First-principles data

compound  system  method  remark  E_a (relative to the adsorbed state) [eV]  apparent barrier referenced to separated reactants [eV]  reverse reaction barrier relative to the adsorbed product state [eV]  energetic span δE, max(E_j − E_i) with state j after state i, desorption included [eV]
Ge(100)-(2×1), with one OH and one H on each dimer, and every OH on the same side of the row  reaction O-H* + MgCp2 → O-Mg(C5H5)* + CpH (first ligand exchange), 1.28 nm² cell  HSE06-D3(BJ)//r2SCAN+rVV10  r2SCAN+rVV10 missed its lab check on barriers; a higher saddle may lie on the way  0.53  -0.62  0.36  0.53